When the (001) surface of GaClF2 (P-1) (atoms: as cut) is calculated with r2SCAN+rVV10, the IE (semilocal DFT) is 8.16 eV and the semilocal electron affinity χ = E_vac − EC is 4.52 eV.
When K2BeSiS4 (P2/c) is calculated with DFT-r2SCAN, the enthalpy of formation is -1.3 eV/atom.
When rubidium indium selenide (RbInSe2) (C2/c) is calculated with DFT-r2SCAN, the enthalpy of formation is -1.1 eV/atom.
When selenium(IV) oxide (SeO2) (P42/mbc) is calculated with DD-r2SCANH with spin-orbit coupling, the calculated VBM–CBM gap is 6.2 eV.
When the (110) surface of Sc20O19 (I4/m) is calculated with r2SCAN+rVV10, the surface formation energy is 1.6 J/m².
We ran DFT-r2SCAN on a (001)-oriented Ti3C2N surface (P4/nmm) and found that its WF is 2.9 eV.
We ran DFT-r2SCAN on a (102)-oriented surface of hafnium carbodiimide (Hf(CN2)2) (P21/c) and found that its surface formation energy is 0.6 J/m².
We ran DFT-r2SCAN on Ti9O17 (C2/m) and found that its volumetric mass density is 4.00 g/cc, its signed distance to the hull of all other phases (positive above) is 25 meV atom⁻¹, its cohesive energy is 6.75 eV/atom and its DOS at EF is 0.20 per eV per atom.
We ran DFT-HSE06 on SrPbS2 (strontium lead sulfide) (I41/amd) and found that its calculated direct band gap is 2.22 eV.
When Zr7Ni8RuAs8 (zirconium nickel ruthenium arsenide) (Pm) is calculated with DFT-r2SCAN, the mean atomic volume is 15 Å³ per atom.
When Li2Te·2H2O (Cmmm) is calculated with r2SCAN+rVV10, the modulus of rigidity is 14 GPa and the modulus of elasticity in tension is 35 GPa.
When the Co-Ga-Al compound CoGa2Al6 (P-62m) is calculated with DFT-r2SCAN, the mean atomic volume is 16 Å³ per atom.
When YSnF7 (yttrium tin fluoride) (P21) is calculated with DFT-HSE06, the calculated direct band gap is 7.49 eV.
When GdHfO2N (Pnma) is calculated with DFT-HSE06, the calculated VBM–CBM gap is 3.4 eV.
When BiW2S4Cl3 (P312) is calculated with DFT-HSE06, the calculated direct band gap is 2.09 eV.
When ordered K0.75Li0.25Si (Pnma) is calculated with DFT-r2SCAN, the magnetization M is 0.0 μ_B/atom.